* La4Sc3InO12 (space group P-1): PBE (remark: doubtful: it includes the strain energy of another functional's geometry) excess enthalpy over a mechanical mixture of Pnma LaInO₃ and Pnma LaScO₃ 1.014 meV atom⁻¹